Within PBE, Ga5Pd (I4/mcm, #140) is found to have a theoretical density of 7.04 g/cm3, an energy relative to competing phases of -6 meV per atom, a crystal binding energy relative to isolated atoms of 3.05 eV per atom and a DOS(EF) of 0.26 per eV per atom.
BiSrBaSbO6 (F-43m, #216) was studied in r2SCAN, where its theoretical density equals 6.99 g/cm3, its energy relative to competing phases equals 61 meV per atom and its crystal binding energy relative to isolated atoms equals 4.75 eV per atom.
In the lab, MnSb (P63/mmc) shows a density of 6.9 g/cm³. Within r2SCAN, NiAs-type manganese antimonide (P63/mmc, #194) is found to have a theoretical density of 6.79 g/cm3, an energy relative to competing phases of -22 meV per atom, a crystal binding energy relative to isolated atoms of 3.12 eV per atom and a DOS(EF) of 0.41 per eV per atom.
Within r2SCAN, VTa3Ti4 (Im-3m, #229) (NSP calculation) is found to have a theoretical density of 9.66 g/cm3, a crystal binding energy relative to isolated atoms of 5.74 eV per atom and a DOS(EF) of 2.113 per eV per atom.
Experiment gives FeTiO3 (ilmenite, R-3) a density of 4.75 g/cm³ (specific gravity of mineral). Within r²SCAN+U, ferrous titanate (P-31c, #163) is found to have a theoretical density of 4.71 g/cm3 and an energy relative to competing phases of 66 meV per atom.
Within r2SCAN, K5Na7O6 (P1) (no spin) is found to have a theoretical density of 2.37 g/cm3 and a crystal binding energy relative to isolated atoms of 2.83 eV per atom.
Within r²SCAN+rVV10, AlNiO3 (R3, #146) is found to have a theoretical density of 5.10 g/cm3, an energy relative to competing phases of 13 meV per atom and a crystal binding energy relative to isolated atoms of 5.67 eV per atom.
Within r2SCAN, Y6Ni2In (Immm) is found to have a theoretical density of 5.49 g/cm3, an energy relative to competing phases of 5 meV per atom, a crystal binding energy relative to isolated atoms of 4.40 eV per atom and a DOS(EF) of 0.82 per eV per atom.